Calculated properties

amorphous Si3N4 with 4.3 NH2 and 4.3 NH per nm², reaction [C2H3O2]* + HfCp(NMe2)3 → NMe2* + [C2H3O2]Hf(C5H5)(NMe2)2 (HfCp(NMe2)3 = (cyclopentadienyl)tris(dimethylamido)hafnium) at a full inhibitor layer of acetic acid (bound by AcOH + NH2* → C2H3O2* + NH3; 4.3 per nm²), 1.16 nm² cell
functional: rev-vdW-DF2//r2SCAN+rVV10
remark: not checked against measurements; a higher saddle may lie on the way; its edge-sharing tetrahedra may be unusually reactive; one patch of a glass that a learned potential made; the slab has a lower form
transition-state energy relative to the separated reactants: 2.75 eV
E_TS − E_IS, with the adsorbed state as initial state (IS): 3.51 eV

non-crystalline Al2O3 with 7.2 surface OH groups per square nanometer, reaction [C5H7O2]* + Mo(NMe2)4 → NMe2* + [C5H7O2]Mo(NMe2)3* (Mo(NMe2)4 = tetrakis(dimethylamido)molybdenum) at a full inhibitor layer of acetylacetone (enol) (bound by Hacac + OH* → C5H7O2* + H2O; 3.6 per nm²), less one molecule per cell,, simulation cell cross-section 1.11 nm²
functional: HSE06-D3(BJ)//r2SCAN+rVV10
remark: not checked against measurements; a higher saddle may lie on the way; an unconfirmed saddle; one patch of a glass that a learned potential made; the slab has a lower form
transition-state energy relative to the separated reactants: 2.06 eV
E_TS − E_IS, with the adsorbed state as initial state (IS): 2.85 eV

non-crystalline SiO2 with 4.1 surface OH groups per square nanometer, reaction O-H* + HfI4 → O-HfI3* + HI at a full inhibitor layer of butylphosphonic acid (bound by BuPO3H2 + OH* → PC4H10O3* + H2O; 3.4 per nm²), simulation cell cross-section 1.45 nm²
functional: r2SCAN+rVV10
remark: not checked against measurements; an unconfirmed saddle; one patch of a glass that a learned potential made; the slab has a lower form
transition-state energy relative to the separated reactants: 1.10 eV
E_TS − E_IS, with the adsorbed state as initial state (IS): 2.77 eV
inhibitor-induced shift in transition-state energy (inhibited minus uninhibited surface, each at its best site): 1.91 eV

bare Ru(0001), reaction RuO4 → RuO3* + O* at a full inhibitor layer of hexafluoroacetylacetone (enol) (bound by Hhfac → C5HO2F6* + ½ H2; 2.5 per nm²), 1.57 nm² cell
functional: rev-vdW-DF2//r2SCAN+rVV10
remark: not checked against measurements; from a constrained structure, not a true saddle; its electronic state is in doubt; the top may be a constrained point on the way into the layer
transition-state energy relative to the separated reactants: 0.36 eV
inhibitor-induced shift in transition-state energy (inhibited minus uninhibited surface, each at its best site): 4.90 eV

amorphous HfO2 with 6.7 OH per nm², reaction Hf(NMe2)4 → HfC8H24N4(H)* (in which the surface's O-H bond parts, with what it took from the surface in brackets; Hf(NMe2)4 = tetrakis(dimethylamido)hafnium) at a full inhibitor layer of bis(dimethylamino)dimethylsilane (bound by SiMe2(NMe2)2 + H* → SiC4H12N* + C2H7N; 1.7 per nm²), less one molecule per cell,, 1.19 nm² cell
functional: ωB97M-V//r2SCAN+rVV10
remark: not checked against measurements; one patch of a glass that a learned potential made; other bonds change too
transition-state energy relative to the separated reactants: -1.48 eV
inhibitor-induced shift in transition-state energy (inhibited minus uninhibited surface, each at its best site): 1.17 eV
ΔE, separated reactants → adsorbed products: -3.44 eV

bare tungsten(110), reaction [CH3S]* + Mo(CO)6 → [CH3S]Mo(CO)5* + CO at a full inhibitor layer of methanethiol (bound by MeSH → CH3S* + ½ H2; 8.1 per nm²), simulation cell cross-section 1.48 nm²
functional: optB88-vdW//r2SCAN+rVV10
remark: not checked against measurements; a higher saddle may lie on the way; from a constrained structure, not a true saddle
transition-state energy relative to the separated reactants: 2.53 eV
E_TS − E_IS, with the adsorbed state as initial state (IS): 3.05 eV